{"formula": "VN", "sg": "P-6m2, #187", "case": "Au interstitial (Au_i)", "xc": "optB86b-vdW on r²SCAN geometries", "remark": "not checked against measurements; it pushes an atom of V off its site", "solution energy (against bulk Au) [eV]": 15.43}
{"formula": "one extra Ir atom in organosilicate glass (SiCOH) with a 1:1 methyl:Si ratio", "case": "charge state +2, EF at midgap, averaged over the lowest-energy site of each cell", "xc": "r2SCAN", "remark": "not checked against measurements; the glass is a bond-switching model", "solution energy (against bulk Ir) [eV]": 8.18, "solution energy (against a free Ir atom) [eV]": 1.07}
{"formula": "IrSi", "sg": "Pnma, #62", "case": "substitutional Cd impurity at the Si site (Cd_Si)", "xc": "optB86b-vdW on r²SCAN geometries", "remark": "not checked against measurements", "solution energy (against bulk Cd and bulk Si) [eV]": 2.66}
{"formula": "an extra Mo atom in amorphous Ta3N5", "case": "charge +3, Fermi level at mid-gap, mean over cells' lowest sites", "xc": "r²SCAN+rVV10 on r²SCAN geometries", "remark": "not checked against measurements; a learned potential made the glass", "solution energy (against bulk Mo) [eV]": -2.02, "solution energy (against a free Mo atom) [eV]": -8.01}
{"formula": "RuO2", "sg": "P42/mnm, #136", "case": "Ar bound to the O vacancy, Ar coordinated by 3 Ru and 9 O, vacancy formation energy included, Ar referenced to Ar gas and removed O to elemental O", "xc": "PBEsol on rescaled r²SCAN geometries", "remark": "not checked against measurements; run without spin, though r2SCAN would give the crystal moments", "solution energy (without zero-point energy) [eV]": 7.04, "solution energy (with zero-point energy from r2SCAN) [eV]": 7.10}
{"formula": "Ti3SiC2", "sg": "P63/mmc", "case": "interstitial Be", "xc": "r2SCAN", "remark": "not checked against measurements", "solution energy (against bulk Be) [eV]": 0.37}
{"formula": "MoSi2", "sg": "I4/mmm, #139", "case": "substitutional Pd impurity at the Si site (Pd_Si)", "xc": "PBEsol on r²SCAN geometries", "remark": "not checked against measurements; may not be converged with the cell's size", "solution energy (against bulk Pd and bulk Si) [eV]": 2.19}
{"formula": "Ru2Al3", "sg": "I4/mmm, #139", "case": "substitutional Ge impurity at the Ru site (Ge_Ru), rich limits from the elemental reference phases or the onset of spontaneous vacancy formation, neglecting secondary compound phases", "xc": "r2SCAN", "remark": "not checked against measurements", "solution energy (Ru-rich, Ge from bulk Ge) [eV]": 2.49, "solution energy (Al-rich, Ge from bulk Ge) [eV]": 0.57}
{"formula": "added Rh atom in a-LaAlO3", "case": "charge state +3, EF at midgap, averaged over the lowest-energy site of each cell", "xc": "HSE06 on r²SCAN geometries", "remark": "not checked against measurements; a learned potential made the glass", "solution energy (against a free Rh atom) [eV]": -1.58}
{"formula": "IrAl", "sg": "Pm-3m, #221", "case": "substitutional Sn impurity at the Al site (Sn_Al)", "xc": "PBEsol on r²SCAN geometries", "remark": "not checked against measurements", "solution energy (against bulk Sn and bulk Al) [eV]": 3.13}
{"formula": "OsAl", "sg": "Pm-3m", "case": "Ar trapped at a vacancy of Os, Ar next to 8 Al and 6 Os, including the vacancy's formation, Ar taken from Ar gas, removed Os referred to the pure element", "xc": "PBEsol on rescaled r²SCAN geometries", "remark": "not checked against measurements", "solution energy (without zero-point energy) [eV]": 6.98, "solution energy (with zero-point energy from r2SCAN) [eV]": 7.01}
{"formula": "a-TiSi2O6", "case": "one NH3 molecule, guest in the most stable position of one cell, its centre 2.28 Å from the nearest atom of the empty glass, nearest guest–host pair N–Si at 1.95 Å", "xc": "rev-vdW-DF2 on r²SCAN+rVV10 geometries", "remark": "not checked against measurements; a learned potential made the glass", "solution energy (from the free gas, negative if bound) [eV]": -0.98}
{"formula": "Ti2AlC", "sg": "P63/mmc", "case": "interstitial V", "xc": "r2SCAN", "remark": "not checked against measurements", "solution energy (against bulk V) [eV]": 1.92}
{"formula": "a-MgAl2O4", "case": "one H2O molecule, guest in the most stable position of one cell, its centre 2.02 Å from the nearest atom of the empty glass, nearest guest–host pair H–O at 1.50 Å", "xc": "PBE0-D3(BJ) on r²SCAN+rVV10 geometries", "remark": "not checked against measurements; a learned potential made the glass; bonds of the glass change; for the intact gas, which may also react with the glass", "solution energy (from the free gas, negative if bound) [eV]": -1.19}
{"formula": "Nb2N", "sg": "P-31m, #162", "case": "substitutional Pd impurity at the N site (Pd_N), lowest-energy inequivalent site", "xc": "optB86b-vdW on r²SCAN geometries", "remark": "not checked against measurements", "solution energy (against bulk Pd and N2) [eV]": 7.29}
{"formula": "TaN", "sg": "P-62m", "case": "Rh on Ta's site, the lowest of the inequivalent sites, rich limits set by the pure elements or spontaneous vacancies, ignoring other compounds", "xc": "optB86b-vdW on r²SCAN geometries", "remark": "not checked against measurements; may not be converged with the cell's size", "solution energy (Ta-rich, Rh from bulk Rh) [eV]": 3.30, "solution energy (N-rich, Rh from bulk Rh) [eV]": 0.62}
{"formula": "Ta", "sg": "Im-3m", "case": "Ca on Ta's site", "xc": "PBEsol on r²SCAN geometries", "remark": "not checked against measurements; may not be converged with the cell's size", "solution energy (against bulk Ca) [eV]": 3.15}
{"formula": "HfB2", "sg": "P6/mmm, #191", "case": "substitutional Sc impurity at the Hf site (Sc_Hf)", "xc": "RPBE on r²SCAN geometries", "remark": "not checked against measurements; may not be converged with the cell's size", "solution energy (against bulk Sc and bulk Hf) [eV]": -0.05}
{"formula": "single Pb impurity in carbon-doped silicon oxide (SiCOH) with 25% CH2 bridging", "case": "charge state +1, EF at midgap, averaged over the lowest-energy site of each cell", "xc": "r²SCAN+rVV10 on r²SCAN geometries", "remark": "not checked against measurements; the glass is a bond-switching model", "solution energy (against bulk Pb) [eV]": 2.08, "solution energy (against a free Pb atom) [eV]": -1.02}
{"formula": "NiSi2", "sg": "Fm-3m, #225", "case": "substitutional Zn impurity at the Si site (Zn_Si)", "xc": "PBEsol on r²SCAN geometries", "remark": "not checked against measurements", "solution energy (against bulk Zn and bulk Si) [eV]": -0.27}
{"formula": "ZrB2", "sg": "P6/mmm", "case": "interstitial Pd", "xc": "RPBE on r²SCAN geometries", "remark": "not checked against measurements; may not be converged with the cell's size; it pushes an atom of B off its site", "solution energy (against bulk Pd) [eV]": 7.43}
{"formula": "TiB2", "sg": "P6/mmm, #191", "case": "substitutional Cd impurity at the B site (Cd_B)", "xc": "r2SCAN", "remark": "not checked against measurements; may not be converged with the cell's size", "solution energy (against bulk Cd and bulk B) [eV]": 8.38}
{"formula": "MoP", "sg": "P-6m2", "case": "interstitial Ge", "xc": "PBEsol on r²SCAN geometries", "remark": "not checked against measurements; it pushes an atom of P off its site", "solution energy (against bulk Ge) [eV]": 5.72}
{"formula": "ScAl", "sg": "Pm-3m, #221", "case": "substitutional Pd impurity at the Al site (Pd_Al), rich limits from the elemental reference phases or the onset of spontaneous vacancy formation, neglecting secondary compound phases", "xc": "r2SCAN", "remark": "not checked against measurements", "solution energy (Sc-rich, Pd from bulk Pd) [eV]": -1.61, "solution energy (Al-rich, Pd from bulk Pd) [eV]": -0.63}